First-principles data

According to GGA-PBE, Si4Ge3C in P-43m, No. 215 has a longitudinal sound speed in the polycrystalline material of 6.806 km s⁻¹, a polycrystalline transverse sound velocity of 4.112 km s⁻¹ and a Debye temperature from elastic constants of 512.2 K.

According to PET-OMAD-S (machine-learned potential), rock-salt SrTe in Fm-3m, No. 225 has a longitudinal sound speed in the polycrystalline material of 3.471 km s⁻¹, a polycrystalline transverse sound velocity of 2.029 km s⁻¹ and a Debye temperature from elastic constants of 202.8 K.

At the MACE-MPA-0 (machine-learned potential) level, diamond-cubic Ge in Fd-3m shows a longitudinal sound speed in the polycrystalline material of 5.041 km s⁻¹, a polycrystalline transverse sound velocity of 2.884 km s⁻¹ and a Debye temperature from elastic constants of 333.6 K. In experiments on it, the longitudinal speed of sound is 5.295 km/s (cubic, 0 K), the transverse speed of sound is 3.26 km/s and the Debye temperature is 360 K (diamond type).

According to GGA-PBEsol, Li2AlInTe4 in I-4, No. 82 has a longitudinal sound speed in the polycrystalline material of 3.106 km s⁻¹, a polycrystalline transverse sound velocity of 1.581 km s⁻¹ and a Debye temperature from elastic constants of 167.9 K.